{"formula": "Pb3HgO4", "sg": "P4/mmm", "xc": "rVV10", "lowest ω_opt(Γ) (< 0 if imaginary) [1/cm]": -174.9}
{"formula": "tetragonal CsRbSnI₆", "sg": "P4/nmm", "xc": "MACE-MPA-0 (machine-learned potential)", "remark": "doubtful", "ΔE relative to the F-43m configuration [meV per atom]": -0.165}
{"formula": "GaSc3N4", "sg": "Imma", "xc": "LAK", "remark": "doubtful: it includes the strain energy of another functional's geometry", "ΔE relative to the P4/mmm configuration [meV per atom]": -0.785}
{"formula": "hexagonal ZrSiC₂", "sg": "P6₃mc", "case": "same cell size and shape as TiSiC₂", "xc": "DFT-PBE", "theoretical Eg [eV]": 0.8}
{"formula": "ilmenite-type LiNbO₃", "sg": "R-3", "experiment": "LiNbO3 (R3c): smallest direct gap 3.8 eV (single crystal, optical absorption)", "xc": "r2SCAN0", "theoretical direct gap Eg,dir [eV]": 6.590}
{"formula": "tetragonal Pb₂HfTiO₆", "sg": "I4mm", "case": "(100) biaxial strain, ε = -1%", "xc": "DFT-PBEsol", "remark": "doubtful", "conduction-band effective mass [m_e]": 0.83}
{"formula": "trigonal VSn₂S₆", "sg": "P-3m1", "case": "uniaxially strained by +3% along [0001], zero transverse strain", "xc": "hybrid DFT (HSE06)", "magnetization M [μB/atom]": 0.1}
{"formula": "tetragonal FeCu₃Co₄Mn₄Ni₄", "sg": "I4mm", "xc": "DFT (r2SCAN)", "theoretical Eg [eV]": 0.0}
{"formula": "As2ScB3N6", "sg": "P3m1", "case": "at 8 GPa", "xc": "DFT (LDA)", "density of states within about 0.4 eV of the Fermi energy [states/eV per atom]": 0.256}
{"formula": "hexagonal DyMn₆GaGe₅", "sg": "P-6m2", "xc": "DFT-PBE", "ΔHf [eV per atom]": -0.3}
{"formula": "cubic CsCaH₃", "sg": "Pm-3m", "case": "(111) biaxial strain, ε = +2%", "xc": "r2SCAN+D4", "static dielectric constant κ": 8}
{"formula": "tetragonal PbTiO₂Te", "sg": "P4/mmm", "xc": "DFT (r2SCAN)", "ρ [g/cm3]": 7.418, "mean nearest-neighbour (NN) spacing [Å]": 2.361, "unit-cell edge length a [Å]": 4.094, "cell parameter along the c axis [Å]": 5.537, "mean Te-site bond distance (CN = 2) [Å]": 2.769}
{"formula": "monoclinic ordered NiGe₀.₅Si₀.₅", "sg": "P2₁/m", "xc": "DFT-PBEsol", "unit-cell edge length a [Å]": 5.224, "b [Å]": 3.377, "cell parameter along the c axis [Å]": 5.659, "ρ [g/cm3]": 7.254, "mean nearest-neighbour (NN) spacing [Å]": 2.292, "interaxial angle β in the conventional cell [degrees]": 90.08}
{"formula": "Ga2CS", "sg": "P3m1", "xc": "DFT (LDA)", "lowest ω_opt(Γ) (< 0 if imaginary) [1/cm]": 101.3}
{"formula": "trigonal VReS₃Se", "sg": "P3m1", "xc": "PBE+D3(BJ)", "magnetization M [μB/atom]": 0.2}
{"formula": "ZrTiO4", "sg": "I-4m2", "case": "+0.8% biaxial strain in the (001) plane", "xc": "DFT-PBE", "lowest ω_opt(Γ) (< 0 if imaginary) [1/cm]": -196.1, "one-third of the trace of the high-frequency dielectric tensor": 5.611}
{"formula": "Na10EuPb12", "sg": "I-43m", "xc": "PBE+U", "theoretical gap between occupied and unoccupied bands at the sampled k-points (may overestimate the band gap, reported as 0 below 0.1 eV) [eV]": 0.46}
{"formula": "monoclinic Ge₄S₂SeTe", "sg": "Cm", "case": "uniaxially strained by +3% along [001], zero transverse strain", "xc": "DFT-PBEsol", "mean nearest-neighbour (NN) spacing [Å]": 2.580, "min. Ge–1NN distance [Å]": 2.449, "longest Ge–X distance (X = first-shell neighbor) [Å]": 3.145}
{"formula": "trigonal Mg₃CdZn₂Se₆", "sg": "P3m1", "xc": "HSE06@PBE", "theoretical Eg [eV]": 2.2}
{"formula": "Ni11Ge2Te4", "sg": "P4mm", "case": "at 8 GPa", "xc": "r2SCAN+SOC", "density of states within about 0.4 eV of the Fermi energy [states/eV per atom]": 0.637}
{"formula": "rhombohedral ordered Mg₀.₂Zn₀.₈S", "sg": "R3m", "xc": "DFT (r2SCAN)", "conduction-band effective mass [m_e]": 0.21}
{"formula": "hexagonal ordered W₀.₂₅Mo₀.₇₅Te₂", "sg": "P-6m2", "xc": "PET-OMat-S (machine-learned potential)", "remark": "doubtful: it includes the strain energy of another functional's geometry", "ΔHf [eV per atom]": -0.2}
{"formula": "orthorhombic YTe₃", "sg": "Cmcm", "xc": "PBE+D3(BJ)", "longest Te–X distance (X = first-shell neighbor) [Å]": 3.272}
{"formula": "rhombohedral Cu₂SnWO₆", "sg": "R-3", "xc": "PET-MAD-S 1.6 (machine-learned potential)", "lowest ω_opt(Γ) (< 0 if imaginary) [1/cm]": 90.11}